DFT results

CoFe4MnNi2Pt4 (P4mm), 2 + 2 superlattice
functional: r2SCAN meta-GGA
magnetization M: 1.8 μB per atom

L12 Ir3Ti
functional: r2SCAN+rVV10
ΔEf: -0.8 eV per atom

PbW3 (Pm-3n)
functional: r2SCAN meta-GGA
mass density: 18.17 g cm⁻³
mean nearest-neighbour distance: 2.664 Å
unit-cell edge length a: 5.176 Å
average distance d_avg from Pb to the 12 nearest atoms: 2.893 Å

Pd2AgAl (P4/mmm)
functional: DFT-LDA
remark: doubtful: it includes the strain energy of another functional's geometry
ΔEf: -0.6 eV per atom

CaGe4Ni2Sn2Sr (Amm2), 1 + 1 superlattice
functional: GGA-PBEsol
mean atomic volume: 20 Å3/atom

Pt2S3Se3Ti (R-3), 2 + 2 superlattice
functional: r2SCAN+D3(BJ)
ΔEf: -0.7 eV per atom

V5Pd (P4/mmm)
functional: r2SCAN meta-GGA
electronic DOS in a window of about ±0.4 eV centered on the Fermi energy: 1.132 states/eV per atom

zirconium monogermanide (Pnma)
functional: HSE06 hybrid DFT
computed energy gap: 0.0 eV
measured: band gap 0 eV (metallic, no gap)